r²SCAN run on Mo₂InTlO₈ [P3̄m1] finished: ΔE_f = -1.95 eV/atom
rVV10 run on InB₂N₂P [P3m1] finished: ΔE_f = 0.17 eV/atom
GGA-PBEsol run on ordered CsI₂.₅Cl₀.₅ [R3̄m] finished: ΔE_f = -1.01 eV/atom
r²SCAN run on InAgAu₂Cu [P3m1] finished: ΔE_f = -0.03 eV/atom
PET-OMat-S (machine-learned potential) run on Ag₃Hg₄ [I4/mmm] finished: ΔE_f = 0.08 eV/atom [measured: Ag3Hg4 (phase not stated): formation enthalpy = -0.7 kcal/mol, or -0.0043 eV/atom]
PBEsol+D3 run on MgCd₂S₂Te [P3m1] finished: ΔE_f = -0.75 eV/atom
r²SCAN run on SnPb₃Te₄ [Cmmm] finished: ΔE_f = -0.45 eV/atom
GGA-PBEsol run on SnLa [Cmcm] finished: ΔE_f = -0.84 eV/atom
LDA run on SnCd₃Se₄ [Pm3̄m] finished: ΔE_f = -0.46 eV/atom
SevenNet-0 (machine-learned potential) run on BeMg₃N₂O [P4/mmm] finished: ΔE_f = -1.35 eV/atom
GGA-PBEsol run on Al₂CuAsS₂ [I4̄m2] finished: ΔE_f = -0.67 eV/atom
LDA run on Pt₃Ir₅ [P4/mmm] (remark: doubtful: it includes the strain energy of another functional's geometry) finished: ΔE_f = 0.07 eV/atom
rVV10 run on MoHfSe₂Te₂ [P3̄m1] finished: ΔE_f = -0.63 eV/atom
r²SCAN run on Sn₅SSeTe₃ [Cm] finished: ΔE_f = -0.32 eV/atom
PET-MAD-S 1.6 (machine-learned potential) run on WTaHf [Imma] finished: ΔE_f = -0.10 eV/atom
r²SCAN-L run on Hg₂CdMgTe₄ [P3m1] finished: ΔE_f = -0.44 eV/atom